First-principles data

formula & space group & system & functional & remark & result \\
\hline
Sr$_{2}$Ag$_{2}$Ge & No. 15 & - & PET-OMat-S (machine-learned potential) & without LO-TO splitting & highest zone-center phonon frequency 136 cm⁻¹ \\
TiGa & No. 141 & (001) facet, 9.6 Å thick layer & r2SCAN meta-GGA & - & surface energy 1.50 J/m² \\
CdHg$_{5}$Te$_{6}$ & No. 157 & - & r2SCAN meta-GGA & - & density 7.316 g/cm³; mean distance to the nearest neighbour 2.846 Å; lattice constant a 8.040 Å; lattice constant c 7.626 Å; mean distance from Hg to its 4 nearest neighbours 2.849 Å; mean distance from Cd to its 4 nearest neighbours 2.844 Å \\
CaRh$_{2}$GaGe & No. 129 & (100) facet, 6.2 Å thick layer & r2SCAN meta-GGA & - & work function 4.14 eV \\
AgCuNiSn & Ama2 & (010) surface, 13.4 Å film & DFT (PBEsol) & - & density of states within about 0.2 eV of the Fermi level 0.490 states/eV per atom \\
Sc$_{3}$IrGa$_{5}$ & No. 189 & (10$\bar{1}$0) facet, 22.8 Å thick layer & r2SCAN meta-GGA & - & mean distance to the nearest neighbour 2.622 Å; distance between the film's outermost nuclei 21.71 Å; shortest distance between two atoms 2.545 Å \\
HgZn5Te6 & P3m1 & neutral Zn-on-Te antisite (site 3 of 6), 36-atom cell & r2SCAN meta-GGA & - & mean outward shift of the defect site's first shell of neighbours -0.088 Å; largest shift of a host atom 0.095 Å \\
Ag$_{8}$Sn & No. 139 & - & PET-OMAD-S (machine-learned potential) & - & volume 17.3 Å³ per atom \\